Simulation summary

- cubic diamond (carbon): DFT-HSE06 calculated minimum direct band gap 7.023 eV [measured: smallest direct gap 7.4 eV (diamond, 300 K)]